Computed values

rev-vdW-DF2 gives a neutral S interstitial in trigonal MoWSTe₃ (space group P3m1) (cell size N_atoms = 24) (remark: doubtful) a net magnetic moment of the simulation cell (spin only) of 0.097 μ_B. DFT-PBEsol gives a N-for-O substitution (next to 1 Sb) in monoclinic BiCs₂SbO₄ (space group C2) (x_N = 6.25%) a net magnetic moment of the simulation cell (spin only) of 1 μ_B and a largest local magnetic moment (spin contribution) of 0.275 μ_B. HSE06@PBE predicts that the (112̄0) surface of trigonal ZnMg₂STe₂ (space group P3m1) (8.7 Å thin film) has a calculated direct gap Eg,dir of 2.713 eV. HSE06@PBE gives a neutral O interstitial in wurtzite ZnO (cell size N_atoms = 36) a calculated largest Eg near the Fermi energy of 2.274 eV and a calculated HOMO-LUMO gap of 2.274 eV. Measurements on undoped ZnO (P63mc) find a band gap of 3.37 eV (300 K).